Simulation summary

binary-encounter-Bethe (BEB) theory on G0W0 levels//ωB97X-D3(BJ) predicts that gaseous MoO3 (name: molybdenum trioxide) (remark: not checked against measurements) has a total ionization cross section at an incident electron energy of 12 eV of 0.0636 Å², a total ionization cross section at an incident electron energy of 15 eV of 0.864 Å², a total ionization cross section at an incident electron energy of 20 eV of 2.85 Å², a total ionization cross section at an incident electron energy of 30 eV of 5.58 Å², a total ionization cross section at an incident electron energy of 50 eV of 8.15 Å² and a total ionization cross section at an incident electron energy of 70 eV of 9.06 Å².
binary-encounter-Bethe (BEB) theory on G0W0 levels//ωB97X-D3(BJ) gives gaseous GeCl4(NMe3) (name: tetrachloro(trimethylamine)germanium) (remark: not checked against measurements) a total ionization cross section at an incident electron energy of 12 eV of 0.566 Å², a total ionization cross section at an incident electron energy of 15 eV of 3.78 Å², a total ionization cross section at an incident electron energy of 20 eV of 10.4 Å², a total ionization cross section at an incident electron energy of 30 eV of 19.7 Å², a total ionization cross section at an incident electron energy of 50 eV of 27.0 Å² and a total ionization cross section at an incident electron energy of 70 eV of 28.2 Å².